Calculated properties

When tetragonal La2MgCoTe (P4/mmm) is calculated with r²SCAN+rVV10, the density of states at the Fermi energy including spin-orbit interaction is 0.45 per eV per atom.
When monoclinic Fe5Rh2Pt5 (C2/m) is calculated with r2SCAN meta-GGA, the density of states at the Fermi energy including spin-orbit interaction is 0.70 per eV per atom and the E_coh (SOC) is 5.14 eV/atom.
We ran r2SCAN meta-GGA on tetragonal Sr2Au4In3Ge (P-4m2) and found that its density of states at the Fermi energy including spin-orbit interaction is 0.41 per eV per atom.
When CrPt8Zn2 (C2/m) is calculated with r2SCAN meta-GGA, the density of states at the Fermi energy including spin-orbit interaction is 0.82 per eV per atom and the E_coh (SOC) is 4.64 eV/atom.